First-principles data

## orthorhombic CsBaI$_{3}$ [Pnma, No. 62]
r2SCAN meta-GGA results
shear modulus of elasticity: 4 GPa
Young modulus: 10 GPa

## orthorhombic ScW$_{3}$B$_{4}$ [Amm2, No. 38], (100)-oriented surface
r2SCAN meta-GGA results
specific surface energy: 2.81 J/m2

## tetragonal YFeNiSi$_{2}$ [I$\bar{4}$m2, No. 119]
r2SCAN meta-GGA results
ρ: 5.73 g cm⁻³
signed distance to the hull of all other phases (positive above): 10 meV/atom
E$_{coh}$: 5.27 eV/atom
total DOS at the Fermi energy: 0.55 per eV per atom

## monoclinic Sr$_{6}$Ga$_{2}$O$_{8}$(NH$_{2}$)F [C2, No. 5]
r2SCAN meta-GGA results
magnetization M: 0.00 μB per atom